When B2 MnNi (Pm-3m) is calculated with r²SCAN, the largest atomic magnetic moment is 3.79 Bohr magnetons, the magnetization is 2.25 T, the spin polarization ratio at the Fermi energy (absolute value) is 38 % and the energy gain of the FM state over the most stable alternative spin configuration is 141 meV per magnetic atom. When FeSb<sub>3</sub>(PO<sub>4</sub>)<sub>6</sub> (R3, No. 146) is calculated with r2SCAN+U (remark: the magnetic order is undecided), the largest atomic magnetic moment is 4.10 Bohr magnetons, the magnetization is 0.13 T and the energy gain of the FM state over the most stable alternative spin configuration is 0.0 meV per magnetic atom.